Simulation summary

rev-vdW-DF2 gives a 6-atom Mg cluster on bare InP(110) (lowest form found, unreacted with the surface) (remark: the same calculation in r2SCAN+rVV10 missed its lab check; the intact adatom is only metastable; a larger cell may hold a lower, longer shape; the flat form isn't level) an energy gain per atom on clustering of isolated adatoms (positive if clustering is favorable) of -0.05 eV and an energy required to detach a single atom from the cluster onto the bare surface as an isolated adatom of 0.16 eV.